Calculated properties

[PBEsol] magnesium- and hafnium-codoped wurtzite AlN, with 4.17% and 4.17% of cation sites occupied, respectively, fully relaxed, one Al44Mg2Hf2N48 SQS, lowest unconstrained polarization switching pathway found for 48 f.u. (remark: not checked against measurements): polarization reversal barrier = 85.0 meV per formula unit
[B2GP-PLYP-D3(BJ)//ωB97X-D3(BJ)] gas-phase dissociative ionization e⁻ + SiMe(OEt)2 → SiMe(OEt) + OEt⁺ (rearranged) + 2 e⁻ (remark: not checked against measurements): minimum energy thermochemically required for the reaction at 0 K = 9.66 eV
[optB88-vdW//r²SCAN+rVV10] TiN(111) + 1 ML O (next-layer N sites) + 1/3 ML H (on O), reaction O-H* + RuCp2 → O-Ru(C5H5)* + CpH (RuCp2 = bis(cyclopentadienyl)ruthenium), in-plane cell area 0.93 nm² (remark: not checked against measurements): reaction energy before product desorption, relative to the separated reactants = 0.75 eV, reaction energy to the fully separated products, referenced to the separated reactants = 0.83 eV, E_des of the gaseous product = 0.08 eV
[LAK on r²SCAN geometries] amorphous Ga-Zn oxide (Ga:Zn = 1:5), O atom (bonded to 1 Ga and 3 Zn; 3.27 Å from the defect) at an O vacancy holding two H (charge 0; as two H on metals; the missing O was bonded to 2 Ga and 1 Zn; nearest metals Ga at 1.7 Å, Zn at 1.9 Å, Ga at 2.9 Å, Zn at 3.4 Å and Zn at 3.6 Å) (remark: such values missed their lab check; a learned potential made the glass; includes a lasting rearrangement of the glass): electric quadrupole coupling constant C_Q of the O-17 nucleus = -1.98 MHz
[HSE06 on r²SCAN geometries] amorphous In-Zn oxide (In:Zn = 1:3), Zn atom (bonded to 5 O; 3.95 Å from the defect) at an O vacancy (charge +2; the missing O was bonded to 1 In and 3 Zn; nearest metals Zn at 1.9 Å, In at 2.6 Å, Zn at 2.7 Å, Zn at 2.7 Å and Zn at 3.1 Å) (remark: such values missed their lab check; a learned potential made the glass; the sign means little, as η is near 1): ⁶⁷Zn quadrupolar coupling constant C_Q = 18.7 MHz
[rev-vdW-DF2] HfCl4 on clean Cu(110), molecular adsorption, coverage 0.93 nm⁻² (remark: the same calculation in r2SCAN+rVV10 missed its lab check): adsorption energy, negative when adsorption is favourable = -1.90 eV
[PBE0-D3(BJ)//ωB97X-D3(BJ)] dissociative electron attachment to gas-phase Te(SiH3)Cl producing TeCl⁻ and SiH3 (remark: not checked against measurements): minimum energy thermochemically required for the reaction at 0 K = 0.24 eV
[PBE0-D3(BJ)/SMD//B3LYP-D4 with no outer waters] aqueous conversion of [Hf(C2H5NO2)(OH)4(H2O)] (distorted octahedral, singlet, ligand bound by 1 carboxyl O, protonated at amine N) to [Hf(C2H4NO2)(OH)3(H2O)] (octahedral, singlet, ligand bound by 1 amine N and 1 carboxyl O), balanced by liquid water; ligand, in any protonation state: glycinate (remark: not checked against measurements): standard Gibbs energy difference (products − reactants) at 25 °C = -19.0 kJ mol⁻¹
[HSE06] an O vacancy near the interface of amorphous Al2O3 on β-Ga2O3(-201), 5.4 Å into the amorphous Al2O3 from interface 2, at a site bonded to 3 Al (remark: one site in one model; one charge is only metastable; not converged with the cell's size; a lower structure may be missing; this method missed its lab check): trap energy ET − EV for the +2/0 transition, with respect to the a-Al2O3 valence band = 3.58 eV, E_CBM(a-Al2O3) − ε(+2/0) = 1.86 eV
[r²SCAN+rVV10] hydroxylated monoclinic HfO2 (-111) facet with 2.3 terminal OH and 2.3 μ-OH groups per nm², Cl atom (bonded to Zr, and to Hf of the surface; one of 2 alike) of intact adsorbed ZrCl4, areal coverage of 0.76 per square nanometer (remark: at best metastable, as a reacted form is lower; a bond of the surface opens): d(Cl–Zr) = 2.68 angstrom, interatomic distance of the Cl-Hf bond (adsorbate to substrate) = 2.60 angstrom, Δz above the uppermost heavy atom of the adsorbate-free surface = 0.9 angstrom
[LDA on r²SCAN+rVV10 geometries] ZrB2(0001)/w-Al0.75Sc0.25N(0001)/ZrB2(0001) junction in short circuit with B termination of both electrodes, 8-cation-layer monodomain film, minority cations ordered in zigzag chains, sharp interfaces, AlB2-structure ZrB2 electrodes strained to the film lattice (remark: the same calculation in HSE06 missed its lab check): electron injection barrier at the electrode from which the polarization points away = 1.40 eV, n-type Schottky barrier with polarisation pointing towards the interface = 2.48 eV, φBp at the interface where P points from the electrode into the film = 2.30 eV, hole injection barrier at the electrode to which the polarization points = 1.22 eV
[r²SCAN+rVV10] Ir(111) with 1.0 Cl per nm² on its terrace, etch step *Ir + *Cl → IrCl(g) (the Ir is an adatom, and takes Cl from the terrace), 1.02 nm² cell (remark: the saddle may be that of another motion): QTAIM charge of the reacting Cl atom in the transition state = -0.43 e
[scalar-relativistic ωB97M-V] isolated Ti⁰–Pb⁰ atom pair, for the lowest-energy unrestricted determinant found (remark: unlike r2SCAN's): Nα − Nβ at R = 2 Å = 2
[binary-encounter-Bethe (BEB) theory on Hartree-Fock orbitals with an ωB97M-V threshold] gaseous tfac, name: the neutral radical of the trifluoroacetylacetonato ligand (remark: not checked against measurements): E(σ_max) for electron-impact ionization = 102 eV
[r²SCAN] Si at the (20-21)[1-210] symmetric tilt grain boundary of hcp Ru, area per solute atom of 0.72 nm² (remark: this method missed its lab check): E_seg at the most favorable segregation site, relative to a substitutional site in bulk Ru (negative if bound) = -0.66 eV
[LAK ΔSCF on r²SCAN geometries] non-crystalline InGaZnO4 formed by cooling at 270 kelvin per picosecond, Zn atom (neighbours O at 1.89, 2.01, 2.01 and 2.14 Å; nearest metal Zn at 2.72 Å; 2.88 Å from the defect) at interstitial H (charge +1; as a hydroxyl; nearest metals In at 2.6 Å, In at 2.7 Å, In at 2.8 Å, Ga at 2.8 Å and Zn at 2.9 Å) (remark: not checked against measurements; a learned potential made the glass; includes a lasting rearrangement of the glass; without the cell's charged background, about 0.2 eV higher per unit of positive charge): Zn 2p XPS binding energy shift vs. the mean over Zn atoms in the defect-free film = 0.34 eV